formula  space group  method  plasma frequency [eV]  √⟨v_F²⟩ [×10⁵ m/s]  bulk resistivity × electron mean free path [×10⁻¹⁶ Ω m²]  lowest plasma frequency ω_p [eV]  max. plasma freq. [eV]  ρ × λ (best axis) [×10⁻¹⁶ Ω m²]
La₂YHfN₄  P2/m  DFT (r2SCAN)  4.31  7.87  20.9  4.17  4.45  20.0
Ag₄In₃Sn₂  C2/m  DFT (r2SCAN)  6.25  9.96  13.2  5.53  6.70  11.4
K₃Hg₂  Immm  DFT (r2SCAN)  3.13  5.02  27.1  2.26  3.90  18.8
Mn₂TaGe  I4/mmm  DFT (r2SCAN)  3.14  3.05  15.9  3.01  3.40  13.8